HCOO on CH2CHCHCH2-precovered Ru(0001) (2.0 CH2CHCHCH2/nm²), supercell area of 1.02 nm²
functional: RPBE//rev-vdW-DF2
remark: the same calculation in rev-vdW-DF2 missed its lab check on clean surfaces
formation energy referenced to gas-phase H2O, CH4 and H2: 1.63 eV
change in adsorbate binding energy from the clean surface (positive = weakened, negative = strengthened): 0.06 eV

hydrogen interstitial defect in a-In-Sc-O, In/Sc = 5/1, site average, EF at the conduction-band edge, referenced to ½H2
functional: DD-PBE0
remark: a learned potential made the glass; not checked against measurements; some of its traps are shallow in r2SCAN, and may ionise in a larger cell
E^f (q = -1): 0.41 eV

an interstitial O2 molecule in amorphous In-Zn oxide (In:Zn = 1:1), at a site beside a void where it rests at charge 0 as a triplet O2 molecule, with O bonded to no metal, and O bonded to In at 2.41 Å, In at 2.62 Å, Fermi level at the conduction band minimum, against O2 gas
functional: HISS
remark: a learned potential made the glass; not checked against measurements, and a related check on crystals missed; without dispersion; one site in one model
E^f (q = 0): 1.38 eV
E^f (q = -1): 0.02 eV
E^f (q = -2): -0.30 eV

O-site N near the a-HfO2/a-InGa3Zn2O8 interface, 5.5 Å into the amorphous HfO2 from interface 1, at a site bonded to 4 Hf, Fermi level at the VBM of amorphous InGa3Zn2O8, against N2 molecules and O2 molecules
functional: HSE06
remark: one site in one model; not checked against measurements
defect formation energy E_f for q = 0: 5.21 eV
defect formation energy E_f for q = -1: 7.67 eV

interstitial H near the interface of amorphous HfO2 on amorphous SiO2, 4.0 Å into the amorphous HfO2 from interface 1, bonded to 1 O at charge +2, bonded to 3 Hf at charge -1, Fermi level at the VBM of amorphous HfO2, against H2 molecules
functional: r²SCAN
remark: one site in one model; its depth differs with its charge; not checked against measurements
defect formation energy E_f for q = -1: 3.89 eV

missing O atom near the interface of amorphous La2O3 with amorphous SiO2, 4.1 Å into the amorphous La2O3 from interface 1, site bonded to 4 La, EF at the VBM of amorphous La2O3, vs. O2 molecules
functional: HISS
remark: one site in one model; not checked against measurements
defect formation energy E_f for q = +1: 1.69 eV

interstitial O near the interface of SiO2 on the polar faces of GaN, 3.0 Å into the GaN from interface 1, the Ga face, (0001), of GaN against SiO2, bonded to 4 Ga at charge +2, bonded to 3 Ga + 1 N at charge 0, Fermi level at the VBM of GaN, against O2 molecules
functional: HISS
remark: one site in one model; includes a wider rearrangement of the stack; the defect moves or rebonds away from this site; not checked against measurements
defect formation energy E_f for q = +2: -3.19 eV
defect formation energy E_f for q = +1: -1.44 eV

single Cl-for-O substitution in an amorphous oxide with cation composition In:Ga:Zn = 3:1:1, oxygen position formerly bound to four indium atoms at 2.10, 2.18, 2.23 and 2.40 Å, Fermi level at the bottom of the conduction band, relative to half a molecule each of Cl2 and O2
functional: HSE06 (relaxed in HSE06)
remark: a learned potential made the glass; not checked against measurements; one site in one model; includes a lasting rearrangement of the glass
E^f (q = +1): 1.02 eV

O_i near the Al2SiO5/GaN(0001) interface, 1.3 Å into the amorphous Al2SiO5 from interface 2, the N face, (000-1), of GaN against Al2SiO5, bonded to 2 Al + 1 Si at charge +2, bonded to 3 Al at charge -2, Fermi level at the VBM of GaN, against O2 molecules
functional: HISS
remark: one site in one model; the defect moves or rebonds away from this site; not checked against measurements
defect formation energy E_f for q = +2: -0.61 eV
defect formation energy E_f for q = +1: -0.93 eV
defect formation energy E_f for q = 0: -0.57 eV

atomic hydrogen adsorbed on iridium (111) with CO preadsorbed at 3.9 per nm², supercell area of 1.03 nm²
functional: RPBE//rev-vdW-DF2
remark: the same calculation in rev-vdW-DF2 missed its lab check on clean surfaces
formation energy referenced to gas-phase H2: -0.21 eV
change in adsorbate binding energy from the clean surface (positive = weakened, negative = strengthened): 0.16 eV

Al(dmap) adsorbed on Al/Cu-terminated θ-CuAl2(101), dmap: 1-dimethylamino-2-propoxide
functional: rev-vdW-DF2
remark: this method missed its lab check
ΔEf (vs. Al(s), CH4(g), H2O(g), NH3(g), H2(g)): 2.03 eV

adsorbed H atom on the Si-terminated (011) surface of PtSi (cell axes b < a < c) carrying 5.1 preadsorbed F per nm², supercell area of 1.58 nm²
functional: r2SCAN+rVV10//rev-vdW-DF2
remark: the same calculation in rev-vdW-DF2 missed its lab check on clean surfaces
formation energy referenced to gas-phase H2: 0.03 eV
change in adsorbate binding energy from the clean surface (positive = weakened, negative = strengthened): 0.85 eV

COOH on the Si/Ti-terminated C54 TiSi2(131) surface (a < b < c setting)
functional: r2SCAN+rVV10//rev-vdW-DF2
remark: the same calculation in rev-vdW-DF2 missed its lab check
formation energy referenced to gas-phase H2O, CH4 and H2: 0.78 eV

Ru(chd)(CO)2 adsorbed on Al/Ru-terminated RuAl(110), chd: 1,3-cyclohexadiene
functional: optB88-vdW//rev-vdW-DF2
remark: the same calculation in rev-vdW-DF2 missed its lab check
formation energy relative to Ru(s), CH4(g), H2O(g) and H2(g): 6.89 eV

oxygen interstitial defect in a-Ga-Zn-O, Ga/Zn = 5/1, site that relaxes to a peroxide ion in charge state 0, with one O bonded to Ga at 2.00 Å and Zn at 2.32 Å and the second O to two Ga at 1.89 and 1.93 Å, EF = E_CBM, μ referenced to ½O2
functional: HSE06
remark: a learned potential made the glass; not checked against measurements, and a related check on crystals missed; one site in one model
E^f (q = -2): -2.56 eV

cyclo-CCCCHCH_ads at the Si/Ti-terminated Ti5Si3(0001) surface
functional: RPBE//rev-vdW-DF2
remark: the same calculation in rev-vdW-DF2 missed its lab check; the program warned about an electronic state
formation energy referenced to gas-phase CH4 and H2: 6.06 eV